{"formula": "α-cristobalite SiO2(101) surface with a single-silanol density of 4.9 nm⁻²", "case": "reaction O-SnCl* + Sb(SiMe3)3 → O-Sn(Sb(SiMe3)2)* + SiMe3Cl (ligand swap with a co-reactant; following O-H* + SnCl2 → O-SnCl* + HCl; the grafted Sn is bonded to one O and one OH of the surface), 1.63 nm² cell", "xc": "r²SCAN+rVV10", "remark": "not checked against measurements", "activation barrier (from the adsorbed state) [eV]": 1.33, "transition-state energy (relative to the separated reactants) [eV]": 0.17, "reverse barrier (from the adsorbed products) [eV]": 0.79}